Calculated properties

CaCu2O4Si [I-42m] was studied in HSE06 (remark: doubtful: it relaxed to a cell whose proportions differ from the given one's by over 8%; without LO-TO splitting), where its highest-frequency Γ mode without LO–TO splitting equals 883 cm^-1.

Within r2SCAN, I4KNaTl2 [P2/m] (-1.5% uniaxial strain parallel to [100]) (remark: without LO-TO splitting) is found to have a highest-frequency Γ mode without LO–TO splitting of 127 cm^-1.

InNiPdSn2 [P3m1] was studied in r2SCAN (remark: without LO-TO splitting), where its highest-frequency Γ mode without LO–TO splitting equals 156 cm^-1.

Within PET-OMat-S (machine-learned potential), BaKO6Ta2 [Fm-3m] (remark: without LO-TO splitting) is found to have a highest-frequency Γ mode without LO–TO splitting of 794 cm^-1.

MgZrIrGa [F-43m] was studied in SG4 (remark: without LO-TO splitting), where its highest-frequency Γ mode without LO–TO splitting equals 317 cm^-1.

CSc2 [P-3m1] ((0001) in-plane biaxial strain of -0.5%) was studied in WC (remark: without LO-TO splitting), where its highest-frequency Γ mode without LO–TO splitting equals 482 cm^-1.

Within PET-MAD-S 1.6 (machine-learned potential), Hg3SSe2 [P3m1] (uniaxial strain ∥ [11-20]: -2.4%, transverse dimensions constant) (remark: without LO-TO splitting) is found to have a highest-frequency Γ mode without LO–TO splitting of 271 cm^-1.

Within HSE06, Ti3W [Cmmm] (remark: without LO-TO splitting) is found to have a highest-frequency Γ mode without LO–TO splitting of 187 cm^-1.